With r2SCAN, we obtain for a single H atom trapped in an O vacancy in low-density amorphous InGaZnO4 (5.53 g cm⁻³) (q = -1, H–Ga = 1.57 Å, nearest O at 2.61 Å from H) (remark: a learned potential made the glass; this method's wavenumbers just missed their lab check) a highest harmonic wavenumber of H of 1886 cm-1 and a Bader charge of H of -0.42 e.